First-principles data

Crystal, Symmetry, Functional, Remark, Formation energy referenced to the P-3m1 phases of CrMoN2 and CrWN2 [meV/atom]
W3MoCr4N8, P-3m1, PET-OMat-S (machine-learned potential), doubtful: the cell and its end members may not have kept one structure, -1.261